Computed values

Q: What does HISS + one-dimensional multiphonon theory with HSE06 coupling give for V_{B} in BN [F4̄3m, No. 216] (μ_tot(q = +1) = 2 μB, μ_tot(q = 0) = 3 μB, q = +1 in a metastable atomic configuration) (remark: may be a broken-symmetry spin state; such values missed their lab check badly, and real capture can be far faster)?
A: The direct multiphonon-emission cross section for valence-band hole capture at 300 K, q = 0 is 1.6e-15 cm².

Task: estimate the r2SCAN + one-dimensional multiphonon theory with HSE06 coupling result for S on C's site next to interstitial C in 4H-SiC [P63mc] (on the hexagonal site of C, net spin 1 μB at charge +1 and 0 μB at charge 0, in a metastable form at charge 0) (remark: from an extrapolated curve; such values missed their lab check badly, and real capture can be far faster).
Answer: direct multiphonon-emission cross section for valence-band hole capture at 300 K, q = 0 1.2e-17 cm²

Task: estimate the HSE06 + one-dimensional multiphonon theory result for Au on Zn's site in zinc-blende ZnS [F-43m] (net spin 2 μB at charge +1 and 1 μB at charge 0) (remark: from an extrapolated curve; such values missed their lab check badly, and real capture can be far faster).
Answer: direct multiphonon-emission cross section for valence-band hole capture at 300 K, q = 0 2.7e-14 cm², direct multiphonon-emission cross section for valence-band hole capture at 150 K, q = 0 4.4e-14 cm², direct multiphonon-emission cross section for valence-band hole capture at 450 K, q = 0 1.9e-14 cm², nonradiative hole capture coefficient at 300 K, direct multiphonon emission, for a centre initially in charge state 0 3.1e-07 cm³/s and apparent activation energy Eσ for hole capture at charge 0, from the cross-section near 300 K -0.02 eV

Q: What does HSE06 + one-dimensional multiphonon theory give for As_{O} in bixbyite In₂O₃ (overall spin moment 1 μB when the defect charge is +2, 0 μB when it is +1) (remark: it has rearranged away from the named sites; one charge is never the lowest (negative U); the host also self-traps holes; the repulsion is overstated; such values missed their lab check badly, and real capture can be far faster)?
A: The direct multiphonon-emission cross section for valence-band hole capture at 300 K, q = +1 is 4.8e-24 cm², the direct multiphonon-emission cross section for valence-band hole capture at 450 K, q = +1 is 8.4e-23 cm², the nonradiative hole capture coefficient at 300 K, direct multiphonon emission, for a centre initially in charge state +1 is 2.5e-17 cm³/s and the apparent activation energy Eσ for hole capture at charge +1, from the cross-section near 300 K is 0.19 eV.

Task: estimate the HISS + one-dimensional multiphonon theory with HSE06 coupling result for Hf on Si's site next to a vacancy of N in β-Si3N4 [P63/m] (on the N site with 3 Si neighbours at a mean 1.74 Å, net spin 1 μB at charge -2 and 0 μB at charge -3) (remark: the repulsion is overstated; such values missed their lab check badly, and real capture can be far faster).
Answer: σn(T = 300 K) for direct multiphonon capture of an electron at a defect of charge -2 6.7e-21 cm²

Task: estimate the DD-r2SCAN + one-dimensional multiphonon theory with HSE06 coupling result for substitutional vanadium on the aluminum site in sapphire (Al₂O₃) (overall spin moment 1 μB when the defect charge is +1, 2 μB when it is 0) (remark: from an extrapolated curve; depends on where the coupling is taken; such values missed their lab check badly, and real capture can be far faster).
Answer: direct multiphonon-emission cross section for valence-band hole capture at 300 K, q = 0 4.7e-21 cm²

Q: What does DD-r2SCAN + one-dimensional multiphonon theory with HSE06 coupling give for Zr_{Si}–V_{Si} in α-quartz SiO₂ (overall spin moment 0 μB when the defect charge is 0, 1 μB when it is -1) (remark: a lower electronic state was found; the carrier changes its orbital on the way; one vibration describes it poorly; near or past the s-wave limit, so it only shows fast capture; such values missed their lab check badly, and real capture can be far faster)?
A: The direct multiphonon-emission cross section for valence-band hole capture at 300 K, q = -1 is 7.3e-13 cm².

Q: What does DD-r2SCAN + one-dimensional multiphonon theory with HSE06 coupling give for Ag on Zn's site next to a vacancy of Zn in wurtzite ZnO [P63mc] (net spin 1 μB at charge 0 and 0 μB at charge -1) (remark: a lower electronic state was found; from an extrapolated curve; such values missed their lab check badly, and real capture can be far faster)?
A: The direct multiphonon-emission cross section for valence-band hole capture at 300 K, q = -1 is 3.3e-15 cm².

Q: What does r2SCAN + one-dimensional multiphonon theory with HSE06 coupling give for Pt_{Mg} in periclase (MgO) (overall spin moment 1 μB when the defect charge is -1, 0 μB when it is -2) (remark: one vibration describes it poorly; from an extrapolated curve; other routes probably dominate; such values missed their lab check badly, and real capture can be far faster)?
A: The direct multiphonon-emission cross section for valence-band hole capture at 300 K, q = -2 is 1.4e-24 cm².

Q: What does HISS + one-dimensional multiphonon theory with HSE06 coupling give for Oᵢ in w-AlN (overall spin moment 1 μB when the defect charge is +1, 0 μB when it is 0) (remark: the same atoms are lower as another defect; such values missed their lab check badly, and real capture can be far faster)?
A: The direct multiphonon-emission cross section for valence-band hole capture at 300 K, q = 0 is 1.2e-15 cm².

Task: estimate the r2SCAN + one-dimensional multiphonon theory with HSE06 coupling result for Ca on Ga's site next to Mn on Ga's site in wurtzite GaN [P63mc] (net spin 4 μB at charge -1 and 5 μB at charge -2) (remark: the pair isn't bound at some charges; from an extrapolated curve; other routes probably dominate; such values missed their lab check badly, and real capture can be far faster).
Answer: direct multiphonon-emission cross section for valence-band hole capture at 300 K, q = -2 2.9e-23 cm²

Task: estimate the HSE06 + one-dimensional multiphonon theory result for Ge_{Si}–Siᵢ in diamond cubic Si (overall spin moment 0 μB when the defect charge is +2, 1 μB when it is +1) (remark: one charge is never the lowest (negative U); from an extrapolated curve; near or past the s-wave limit, so it only shows fast capture; such values missed their lab check badly, and real capture can be far faster).
Answer: σn(T = 300 K) for direct multiphonon capture of an electron at a defect of charge +2 1.2e-13 cm², σn(T = 150 K) for direct multiphonon capture of an electron at a defect of charge +2 4.8e-14 cm², σn(T = 450 K) for direct multiphonon capture of an electron at a defect of charge +2 1.8e-13 cm², electron capture coefficient Cn at 300 K by direct multiphonon capture, initial charge state +2 2.4e-06 cm³/s and Ea of the electron capture cross section around 300 K, defect initially in charge state +2 0.03 eV